Computed values

Task: estimate the r2SCAN+rVV10 result for a free-standing (100) slab of polar orthorhombic (Pca21) HfO2 with 6 cation layers (polar axis c, with 3 H2O taken up on each face per 25 Å² cell) (remark: the same calculation in HSE06 missed its lab check; some molecules are loosely bound and turn easily; sensitive to the arrangement of H; the k-mesh can miss a band edge).
Answer: ionisation energy (from the bulk band edge, face with the higher vacuum level) 6.44 eV and ionisation energy (from the bulk band edge, face with the lower vacuum level) 6.40 eV

Q: What does HSE06 (relaxed in HSE06) give for O_i in a-In-Ga-Zn-O (In:Ga:Zn = 5:1:3) (at a site where it rests at charge 0 as a peroxide ion, with O bonded to Zn at 2.02 Å, Zn at 2.10 Å, In at 2.23 Å, and O bonded to Zn at 2.00 Å, In at 2.31 Å) (remark: a learned potential made the glass; not checked against measurements, and a related check on crystals missed; the RPA puts such levels lower in energy; one site in one model)?
A: The transition level below conduction band (0/-2) is 0.89 eV.

Task: estimate the r2SCAN meta-GGA result for an In atom (bonded to 5 O; to 6 O without the defect; 3.40 Å from the defect) at interstitial H (charge -1; as a hydroxyl; nearest metals In at 2.6 Å, In at 2.6 Å, In at 2.6 Å, In at 2.7 Å and In at 3.4 Å) in amorphous mixed oxide of indium, gallium and zinc in the atomic proportions 10:1:1 (remark: not checked against measurements; a learned potential made the glass; it may ionize in a larger cell; metals trap two of the electrons, and in HSE06 such forms are almost never as stable as charge +1; without the cell's charged background, about 0.2 eV higher per unit of positive charge; with the core hole its sign may differ).
Answer: initial-state In 1s binding-energy shift (relative to its element's mean in the defect-free film) 0.05 eV and initial-state In 1s binding-energy shift (relative to the same atom without the defect) 0.09 eV

Task: estimate the optB88-vdW//r2SCAN+rVV10 result for the reaction MoCp2H2 → MoH(C5H5)2* + H* (MoCp2H2 = bis(cyclopentadienyl)dihydridomolybdenum) on Cu (111), bare (0.88 nm² cell) (remark: r2SCAN+rVV10 missed its lab check on barriers).
Answer: activation barrier (from the adsorbed state) 0.66 eV and transition-state energy (relative to the separated reactants) -0.56 eV

Q: What does HSE06 + transition-state theory with r2SCAN prefactors give for interstitial H in non-crystalline In-Ga oxide of metal ratio In:Ga = 1:5 (180-atom sample no. 8) (remark: a learned potential made the glass; the activation energy is too high, to judge by measurements)?
A: The log10 of the defect's diffusivity in cm²/s (charge +1, at 100 °C) is -18.3, the log10 of the defect's diffusivity in cm²/s (charge +1, at 200 °C) is -14.5, the log10 of the defect's diffusivity in cm²/s (charge +1, at 300 °C) is -12.1 and the log10 of the defect's diffusivity in cm²/s (charge +1, at 400 °C) is -10.4.

Q: What does ωB97X-D3(BJ) give for the reactant complex of the gas-phase oxidative addition IrCl3 + SiH4 → IrH(SiH3)Cl3 (triplet)?
A: The Si-H distance (bond that the reaction breaks) is 1.49 Å, the Si-H Mayer bond order (bond that the reaction breaks) is 0.93, the Ir-Si distance (bond that the reaction forms) is 3.56 Å, the Ir-Si Mayer bond order (bond that the reaction forms) is 0.07, the Ir-H distance (bond that the reaction forms) is 3.22 Å and the Ir-H Mayer bond order (bond that the reaction forms) is 0.00.

Task: estimate the r2SCAN+rVV10 on rescaled r2SCAN geometries result for N bound to the Al vacancy in TiAl3 (titanium trialuminide) (#139) (the lowest of the inequivalent Al sites, N next to 3 Al and 2 Ti, including the vacancy's formation, N taken from N2 gas, removed Al referred to the pure element) (remark: not checked against measurements).
Answer: solution energy (without zero-point energy) 0.54 eV and solution energy (with zero-point energy from r2SCAN) 0.56 eV

Task: estimate the r2SCAN on HSE06 geometries result for a P-for-O substitution in alpha-quartz silicon dioxide (#154) (charge 0, spin 1/2, about C1 symmetry, nucleus: O with 2 Si at 1.61 to 1.62 Å, 3.35 Å from the atom with the most spin).
Answer: quadrupole coupling eQVzz/h of ¹⁷O -5.19 MHz and net spin on the atom (in its Voronoi cell) 0.022 electrons

Q: What does r2SCAN meta-GGA give for an O atom (bonded to 2 In and 2 Zn; 3.11 Å from the defect) at an O vacancy (charge +2; the missing O was bonded to 4 Zn; nearest metals Zn at 1.9 Å, Zn at 2.3 Å, Zn at 2.3 Å, Zn at 2.6 Å and Zn at 3.1 Å) in amorphous ternary oxide containing indium and zinc in a mole ratio of 1 to 5 (remark: such values missed their lab check; a learned potential made the glass; the sign means little, as η is near 1)?
A: The quadrupole coupling C_Q of ¹⁷O is -2.73 MHz and the field-gradient asymmetry η is 0.94.

Task: estimate the RPBE on rescaled r2SCAN geometries result for interstitial H in Al3Sc (Pm-3m) (another low site, H next to 6 Al, 2.04 Å from the nearest ideal Al site) (remark: not checked against measurements).
Answer: relative energy (above r2SCAN's most stable site, which has H next to 2 Al and 2 Sc; without zero-point energy) 0.29 eV

Q: What does scalar-relativistic r2SCAN give for an isolated pair of neutral Na and S atoms (lowest electronic state found)?
A: The highest occupied orbital energy (0.9 Å apart) is -4.76 eV, the highest occupied orbital energy (1 Å apart) is -4.55 eV, the highest occupied orbital energy (1.1 Å apart) is -4.42 eV, the highest occupied orbital energy (1.2 Å apart) is -4.37 eV, the highest occupied orbital energy (1.3 Å apart) is -4.43 eV and the highest occupied orbital energy (1.4 Å apart) is -4.61 eV.

Task: estimate the r2SCAN meta-GGA result for an O atom (bonded to 2 In, 1 Ga and 1 Zn; 2.50 Å from the defect) at an O vacancy (charge 0; the missing O was bonded to 2 In and 2 Zn; nearest metals In at 1.7 Å, Zn at 2.1 Å, In at 2.2 Å, Zn at 2.6 Å and Ga at 3.2 Å) in amorphous mixed oxide of indium, gallium and zinc in the atomic proportions 3:1:1 (remark: such values missed their lab check; a learned potential made the glass).
Answer: quadrupole coupling C_Q of ¹⁷O 4.11 MHz and field-gradient asymmetry η 0.79

Q: What does HSE06 hybrid DFT give for Zr at an interstitial site in diamond cubic silicon (#227) (charge +1, spin 3/2, about Td symmetry, nucleus: Si with 4 Si at 2.35 to 2.36 Å, 8.06 Å from the atom with the most spin, mean of 24 alike) (remark: the isotropic part lacks core polarization)?
A: The isotropic ²⁹Si hyperfine coupling a is -2.08 MHz and the axial ²⁹Si hyperfine coupling b (A∥ = a + 2b) is -0.07 MHz.

Task: estimate the DFT (PBEsol) result for Zn solute diffusion along the fcc-Al Σ7 (321)/[-111] symmetric tilt GB (remark: the same calculation in r2SCAN missed its lab check).
Answer: energy of the substitutional Zn above the most stable state of Zn there 0.00 eV, energy of the pair of substitutional Zn and a vacancy on Al sites above the most stable state of Zn there 0.35 eV and energy of the Zn interstitial or interstitialcy above the most stable state of Zn there 0.25 eV

Task: estimate the r2SCAN meta-GGA result for a Ga atom (bonded to 5 O; 2.43 Å from the defect) at interstitial H (charge -1; as a hydroxyl; nearest metals Ga at 2.4 Å, Zn at 2.5 Å, Zn at 2.5 Å, Zn at 2.6 Å and Zn at 3.0 Å) in amorphous ternary oxide containing gallium and zinc in a mole ratio of 1 to 2 (remark: not checked against measurements; a learned potential made the glass; it may ionize in a larger cell; metals trap two of the electrons, and in HSE06 such forms are almost never as stable as charge +1; without the cell's charged background, about 0.2 eV higher per unit of positive charge; with the core hole its sign may differ).
Answer: initial-state Ga 1s binding-energy shift (relative to its element's mean in the defect-free film) 0.20 eV and initial-state Ga 1s binding-energy shift (relative to the same atom without the defect) -0.25 eV

Task: estimate the RPBE//rev-vdW-DF2 result for the reaction Ni(acac)* → Ni(CH3C(O)CHC(CH2)O)* + H* on Si-terminated NiSi2(111) (acac: acetylacetonate) (remark: the barrier may be far too high, as the path may not begin at the reactant's lowest pose).
Answer: activation barrier from the adsorbed reactant 1.21 eV

Q: What does harmonic transition-state theory on rev-vdW-DF2 give for the reaction Al(N(CH3)2)3* + Co(tmeda)Cl2* → Al(N(CH3)2)3Cl* + Co(tmeda)Cl* on Al/Co-terminated CoAl(110) (tmeda: tetramethylethylenediamine) (remark: this method missed its lab check on barriers; close to its periodic image, so may depend on the cell's size; the barrier may be far too high, as the path may not begin at the reactant's lowest pose; no saddle, as the path falls straight to the products)?
A: The log10 of the forward rate constant in s⁻¹ (200 °C, per site at unit coverages) is 1.4, the log10 of the forward rate constant in s⁻¹ (300 °C, per site at unit coverages) is 3.0, the log10 of the forward rate constant in s⁻¹ (400 °C, per site at unit coverages) is 4.1 and the log10 of the backward rate constant in s⁻¹ (300 °C, per site at unit coverages) is 2.1.

Task: estimate the transition-state theory on optB88-vdW//r2SCAN+rVV10 result for the reaction Ru(EtCp)2 → C14H17Ru* + H* (by C-H scission; Ru(EtCp)2 = bis(ethylcyclopentadienyl)ruthenium) at a full inhibitor layer of bis(dimethylamino)dimethylsilane (bound by SiMe2(NMe2)2 → SiC6H17N2* + ½ H2; 0.7 per nm²) on bare Co(0001) (1.47 nm² cell, gas at 10 Pa) (remark: not checked against measurements; the inhibitors move aside, over an unknown barrier; with estimated vibrations).
Answer: log10 of the reaction probability per collision (250 °C) 0.0

Q: What does HSE06 hybrid DFT give for P21/c HfO2 with 12.5% of the cations replaced by Al and 12.5% by Ta (stress-free, one quasi-random Hf24Al4Ta4O64 cell) (remark: not checked against measurements)?
A: The mean optical permittivity is 4.27.

Q: What does LAK on r2SCAN geometries give for an O atom (of a hydroxyl; neighbours Zn at 2.12 Å (which has 5 O), Zn at 2.14 Å (4 O), In at 2.25 Å (5 O); H at 0.972 Å; 0.97 Å from the defect) at an O vacancy holding two H (charge +2; as one H on metal and a hydroxyl; the missing O was bonded to 1 In and 3 Zn; nearest metals Zn at 2.0 Å, Zn at 2.3 Å, Zn at 2.4 Å, In at 2.4 Å and Zn at 3.2 Å) in amorphous ternary oxide containing indium and zinc in a mole ratio of 1 to 3 (remark: such values missed their lab check; a learned potential made the glass)?
A: The quadrupole coupling C_Q of ¹⁷O is -5.80 MHz and the field-gradient asymmetry η is 0.71.

Q: What does r2SCAN meta-GGA give for TaN (P-6m2) (WC-type structure, in compression along [2-1-10], other stresses relaxed) (remark: past the first instability in r2SCAN)?
A: The transverse strain (along [0001], at 22% compressive strain) is 4.4 %, the transverse strain (along [0001], at 22.8% compressive strain) is 5.1 %, the transverse strain (along [0001], at 23.4% compressive strain) is 5.8 %, the transverse strain (along [0001], at 24% compressive strain) is 7.5 % and the transverse strain (along [0001], at 26% compressive strain) is 12.2 %.

Q: What does LAK ΔSCF on r2SCAN geometries give for an O atom (neighbours In at 2.09 Å (which has 5 O), In at 2.12 Å (4 O), In at 2.18 Å (6 O), In at 2.53 Å (6 O); 2.87 Å from the defect) at interstitial H (charge -1; as H on metal; nearest metals In at 1.7 Å, Zn at 2.3 Å, Ga at 3.0 Å, In at 3.4 Å and In at 3.4 Å) in amorphous mixed oxide of indium, gallium and zinc in the atomic proportions 2:1:1 (remark: not checked against measurements; a learned potential made the glass; usually not the lowest form at this charge; without the cell's charged background, about 0.2 eV higher per unit of positive charge)?
A: The core-level O 1s binding-energy shift (relative to its element's mean in the defect-free film) is -0.82 eV.

Task: estimate the HSE06 on r2SCAN+rVV10 geometries result for the antipolar Pbca polymorph of HfO2 co-substituted with aluminum (3.12% of metal sites) and gadolinium (3.12% of metal sites) and compensated by oxygen vacancies (1.56% of oxygen sites) (stress-free, one quasi-random Hf30AlGdO63 cell) (remark: not checked against measurements; 4f levels left out).
Answer: computed band gap (counting any defect levels) 5.8 eV

Q: What does LAK give for NiPW (#189) (r2SCAN structure)?
A: The mean Fermi velocity is 2.69 ×10⁵ m/s.